{"formula": "layered hexagonal phase of AlN containing magnesium at 25% and tantalum at 12.5% of the cation sites, constrained to stay flat", "case": "epitaxially strained to the (0001) plane of the wurtzite phase at -3% biaxial strain, single Al₃₀Mg₁₂Ta₆N₄₈ SQS", "xc": "HSE06 on r²SCAN+rVV10 geometries", "remark": "not checked against measurements", "ΔE vs. wurtzite film [meV per formula unit]": 455.0}
{"formula": "layered hexagonal (held flat) AlN with Zn on 8.33% of the cation sites and Ti on 8.33% of the cation sites", "case": "clamped to the wurtzite phase's (0001) plane at -1% biaxial strain, one quasi-random Al40Zn4Ti4N48 cell", "xc": "HSE06 on r²SCAN+rVV10 geometries", "remark": "not checked against measurements", "ΔE vs. wurtzite film [meV per formula unit]": 427.4}
{"formula": "layered hexagonal phase of AlN containing calcium at 16.7% and silicon at 16.7% of the cation sites, constrained to stay flat", "case": "epitaxially strained to the (0001) plane of the wurtzite phase at -1% biaxial strain, single Al₃₂Ca₈Si₈N₄₈ SQS", "xc": "r2SCAN", "remark": "not checked against measurements", "ΔE vs. wurtzite film [meV per formula unit]": 531.3}
{"formula": "layered hexagonal phase of AlN containing magnesium at 8.33% and silicon at 8.33% of the cation sites, constrained to stay flat", "case": "epitaxially strained to the (0001) plane of the wurtzite phase at -3% biaxial strain, single Al₄₀Mg₄Si₄N₄₈ SQS", "xc": "r2SCAN", "remark": "not checked against measurements", "ΔE vs. wurtzite film [meV per formula unit]": 664.9}
{"formula": "layered hexagonal phase of AlN containing zinc at 16.7% and hafnium at 16.7% of the cation sites, constrained to stay flat", "case": "epitaxially strained to the (0001) plane of the wurtzite phase at +1% biaxial strain, single Al₃₂Zn₈Hf₈N₄₈ SQS", "xc": "PBEsol", "remark": "not checked against measurements", "ΔE vs. wurtzite film [meV per formula unit]": 224.0}
{"formula": "layered hexagonal phase of AlN containing magnesium at 8.33% and zirconium at 8.33% of the cation sites, constrained to stay flat", "case": "epitaxially strained to the (0001) plane of the wurtzite phase at -2% biaxial strain, single Al₄₀Mg₄Zr₄N₄₈ SQS", "xc": "LDA", "remark": "not checked against measurements", "ΔE vs. wurtzite film [meV per formula unit]": 445.7}
{"formula": "layered hexagonal (held flat) ZnO with Ca on 25% of the cation sites", "case": "clamped to the wurtzite phase's (0001) plane at +2% biaxial strain, one quasi-random Zn36Ca12O48 cell", "xc": "r2SCAN", "remark": "not checked against measurements", "ΔE vs. wurtzite film [meV per formula unit]": 98.3}
{"formula": "layered hexagonal AlN, held flat, with Si substituted on 6.25% of cation sites and 2.08% of cation sites left vacant for charge compensation", "case": "epitaxially strained to the (0001) plane of the wurtzite phase at +1% biaxial strain, single Al₄₄Si₃N₄₈ SQS", "xc": "PBEsol", "remark": "not checked against measurements", "ΔE vs. wurtzite film [meV per formula unit]": 302.1}
{"formula": "layered hexagonal phase of GaN containing calcium at 16.7% and silicon at 16.7% of the cation sites, constrained to stay flat", "case": "epitaxially strained to the (0001) plane of the wurtzite phase at +2% biaxial strain, single Ga₃₂Ca₈Si₈N₄₈ SQS", "xc": "PBEsol", "remark": "not checked against measurements", "ΔE vs. wurtzite film [meV per formula unit]": 395.5}